According to r²SCAN, VOs$_8$Al$_5$B$_4$ (P4/mmm) has a net magnetic moment μ of 0.00 Bohr magnetons per atom.
At the GGA-PBEsol level, OsHg$_3$ (Pm$\bar{3}$m) shows a logarithmically averaged phonon energy ħω_log of 8.1 meV, a product λ⟨ω²⟩ of EPC constant and mean square phonon frequency of 13 meV² and a thermodynamic critical field μ₀H_c(T = 0 K) of 0 mT.